## ordered MgSe₀.₅S₀.₅ in R3̄m, No. 166
an optimally tuned hybrid with spin-orbit coupling results
theoretical E_gap: 3.50 eV

## CaY₃ in P6₃/mmc, No. 194
r²SCAN results
magnetization M: 0.00 μ_B/atom